First-principles data

transition-state theory on HSE06-D3(BJ)//r²SCAN+rVV10 (no better than guessing on published processes) run on bare Si(100), with buckled dimers (p(2×2)) versus methylated amorphous SiO2 (a model of SiOCH), with 2.8 Si-CH3 and 1.4 OH per nm², initial uptake of GeH4 with no inhibitor, precursor supplied at 10 Pa (remark: r2SCAN+rVV10 missed its lab check on sticking probabilities; first steps on ideal surfaces, not a film's selectivity; one patch of a glass that a learned potential made; the slab may have a lower form; this approach missed its lab check on selectivity; uptake on bare Si may be too low) finished: log10 of the ratio of the uptake rate on bare Si to that on SiOCH at 400 °C = 13.9, log10 of the ratio of the uptake rate on bare Si to that on SiOCH at 500 °C = 12.1, log10 of the ratio of the uptake rate on bare Si to that on SiOCH at 600 °C = 10.3